Calculated properties

HSE06 predicts that the (110) facet of tetragonal ZrTiPd2 [P4/mmm, #123] (slab thickness = 6.5 Å) has a DOS within ~0.2 eV of EF of 0.597 states/eV per atom.

optB88-vdW predicts that trigonal Pt3ZrTeSe7 [P3m1, #156] (remark: doubtful: the average over energy may be far from the value at the Fermi level itself, and can even change the other way) has a DOS within ~0.4 eV of EF of 0.250 states/eV per atom.

HISS predicts that a neutral native Hf interstitial in monoclinic Ba2LaHfO6 [C2/m, #12] (30 atoms per supercell) (remark: doubtful: the average over energy may be far from the value at the Fermi level itself, and can even change the other way) has a DOS within ~0.4 eV of EF of 0.086 states/eV per atom.

HISS+SOC predicts that the (11-20) surface of MgZn3Se3Te [R3m] (6.2 Å film) has a theoretical electronic band gap of 3.12 eV.

PET-OMat-S+D3(BJ) (machine-learned potential) gives a 2D form of monoclinic W3Mo2S6Se4 [Cm, #8] (layer count 1) a ΔHf of -0.73 eV per atom.

LDA predicts that a neutral In-site vacancy in tetragonal Au2Zn2In [P4/mbm, #127] (30-atom cell, μi = μi(pure element)) (remark: doubtful: it includes the strain energy of another functional's geometry) has an E_f of 1.07 eV.

SevenNet-0 (machine-learned potential) gives tetragonal Nb5IrRh4 [P4/mmm, #123] a volume of 16.1 Å³/atom.

PET-OMAD-S (machine-learned potential) predicts that monoclinic Zr2Nb2C3 [C2/m, #12] has a ΔHf of -0.82 eV per atom.

r2SCAN gives neutral Al on the Cu site in tetragonal CuAl4 [I4/mmm, #139] (Al-rich environment, 25 atoms per supercell) an E_f of 0.42 eV.

PBEsol predicts that SrAu6Ge [R-3m] has a DOS within ~0.2 eV of EF of 0.329 states/eV per atom, a Voigt–Reuss–Hill shear modulus of 12.26 GPa, a polycrystalline Young's modulus (Hill) of 35.33 GPa, a C11 of 158.3 GPa, a C12 of 89.20 GPa and a C13 of 71.75 GPa.

N12 predicts that Au substituting for Pt in PtZn3 [Pmmn] (1 in 8) (remark: doubtful: it includes the strain energy of another functional's geometry) has a substitutional energy of 0.99 eV.

HSEsol predicts that the (010) facet of orthorhombic V3WRu2 [Cmmm, #65] (slab thickness = 12.7 Å) (remark: doubtful: it includes the strain energy of another functional's geometry) has an E_surf of 3.39 J m⁻².